Calculated properties

Compound & Symmetry & Case & Functional & Remark & Surface energy per unit area [J/m2] \\
\hline
Ba2N & R-3m & (11-20) surface, 9.9 Å film & r2SCAN & - & 0.33 \\
TiN & - & (001) facet, 4.2 Å slab & PET-OMAD-S (machine-learned potential) & - & 1.42 \\
ordered Ni$_2$Ge$_{0.5}$Si$_{0.5}$ & Pmn2$_1$ & (010) facet, 10.0 Å slab & r2SCAN & doubtful: it includes the strain energy of another functional's geometry & 2.03 \\
PtNiGe & Pmmn & (100) facet, 4.2 Å slab & r2SCAN & - & 1.38 \\